Simulation summary

- LuPoBr (Pmmn, #59): r²SCAN+rVV10 effective mass of electrons along the crystallographic b axis 0.44 m₀, conduction-band effective mass along a 0.73 m₀, m_e*[001] 1.6 m₀
- Ba₂ZnV₂O₈ (P2₁/c, #14): r2SCAN meta-GGA electron effective mass m_e* at 3° from the (001) normal 2.2 m₀, effective electron mass at 3° to the a direction 7.8 m₀
- Fr5O6At (C2/m): r²SCAN+rVV10 electron effective mass along a direction 6° from [001] 0.41 m₀, electron effective mass at 6° from the normal to the bc plane 0.45 m₀, effective mass of electrons along the crystallographic b axis 0.50 m₀
- KIn₂CrCl₆ (P2₁/c, #14): r²SCAN+U+rVV10 electron effective mass m_e* at 4° from the (001) normal 3.6 m₀, effective mass of electrons along the crystallographic b axis 4.2 m₀, effective electron mass at 4° to the a direction 5.1 m₀